First-principles data

Q: What does PBEsol give for Ba2Ir3O8 (C2/m) (+2.4% biaxial strain in the (001) plane, other dimensions held)?
A: The energy relative to the unstrained cell is 12.65 meV/atom and the mean in-plane stress, positive in tension is 5.753 GPa.

Q: What does PBEsol give for K2ZrTiO6 (Cm) (+0.8% uniaxial strain along [100])?
A: The energy relative to the unstrained cell is 0.261 meV/atom and the uniaxial stress, positive in tension is 0.793 GPa.

Task: estimate the MACE-MPA-0 (machine-learned potential) result for La3TiAl2O9 (P-3m1) (+1.5% biaxial strain in the (11-20) plane).
Answer: energy relative to the unstrained cell 5.988 meV/atom and mean in-plane stress, positive in tension 5.467 GPa

Task: estimate the MACE-MPA-0 (machine-learned potential) result for Mg4Zn3CdSe8 (C2) (+4.5% uniaxial strain along [001], other dimensions held).
Answer: energy relative to the unstrained cell 12.30 meV/atom and uniaxial stress, positive in tension 3.237 GPa

Q: What does PBEsol give for MoCo3Si4 (R3) (+3% biaxial strain in the (10-10) plane)?
A: The energy relative to the unstrained cell is 22.70 meV/atom and the mean in-plane stress, positive in tension is 9.839 GPa.

Q: What does r2SCAN give for Cr2Hf2C3 (R3m) (+2% biaxial strain in the (10-10) plane)?
A: The energy relative to the unstrained cell is 10.74 meV/atom and the mean in-plane stress, positive in tension is 7.351 GPa.

Q: What does EAM (force field) give for MoSi2-type Ti2Pd (+2.25% shear strain between [100] and [001])?
A: The energy relative to the unstrained cell is 2.155 meV/atom and the shear stress is 1.784 GPa.

Q: What does PBEsol give for Ga2CrTeO8 (Cmmm) (+1.2% biaxial strain in the (001) plane) (remark: doubtful: two programs disagree under PBEsol)?
A: The energy relative to the unstrained cell is -5.798 meV/atom.

Task: estimate the r2SCAN result for Cs3Rb3Bi2 (P3m1) (-1.6% biaxial strain in the (0001) plane).
Answer: energy relative to the unstrained cell 2.333 meV/atom and mean in-plane stress, positive in tension -0.413 GPa

Task: estimate the optPBE-vdW result for Sb8S9 (R-3m) (-2.4% uniaxial strain along [1-100], other dimensions held).
Answer: energy relative to the unstrained cell 4.322 meV/atom and uniaxial stress, positive in tension -2.169 GPa

Task: estimate the MACE-MPA-0 (machine-learned potential) result for VNi6Si (P4/mmm) (+1.6% uniaxial strain along [100], other dimensions held).
Answer: energy relative to the unstrained cell 2.779 meV/atom and uniaxial stress, positive in tension 4.964 GPa

Q: What does MACE-MPA-0 (machine-learned potential) give for Mn3Cu (Pmmn) (-2.25% uniaxial strain along [001], other dimensions held)?
A: The energy relative to the unstrained cell is 3.627 meV/atom and the uniaxial stress, positive in tension is -4.117 GPa.

Q: What does MACE-MPA-0 (machine-learned potential) give for CsInMo2O8 (P-3m1) (-2.4% uniaxial strain along [11-20])?
A: The energy relative to the unstrained cell is 0.796 meV/atom and the uniaxial stress, positive in tension is -1.020 GPa.

Task: estimate the PBEsol result for rock-salt ZnO (Fm-3m) (+1.5% uniaxial strain along [001]).
Answer: energy relative to the unstrained cell 0.714 meV/atom and uniaxial stress, positive in tension 2.013 GPa

Q: What does PET-OMat-S (machine-learned potential) give for MnPd11 (Immm) (-1.6% biaxial strain in the (001) plane) (remark: not the ground state)?
A: The energy relative to the unstrained cell is 3.073 meV/atom and the mean in-plane stress, positive in tension is -2.139 GPa.

Task: estimate the GAM result for Cu2HgSnS4 (I-42m) (-1.5% uniaxial strain along [100]).
Answer: energy relative to the unstrained cell 0.675 meV/atom and uniaxial stress, positive in tension -0.603 GPa